First-principles data

wurtzite-kesterite silver zinc tin sulfide by PBEsol -> transverse wave speed c_T in a polycrystalline solid 1.957 km s⁻¹, Debye temperature from elastic constants 233.4 K
AsCa2SiZn2 (P-6m2) by WC -> density of states N(E) averaged over approximately E_F ± 0.2 eV 0.534 states/eV per atom